First-principles data

At the PBEsol level, tetragonal AuH6LiRb2 [I4/mmm] (+1% uniaxial strain along [100]) shows a calculated minimum direct energy gap of 2.470 eV.
At the PBE0@PBE level, orthorhombic cadmium selenate (CdSeO4) [Pmn2_1] (on the lattice of CdSO4) shows a calculated minimum direct energy gap of 5.113 eV.
According to LDA, cubic CoLiSnTi [F-43m] (on the lattice of LiTiRhSn) has a calculated minimum direct energy gap of 1.369 eV.
According to HSE06, Heusler Fe2SnTi has a calculated minimum direct energy gap of 1.637 eV.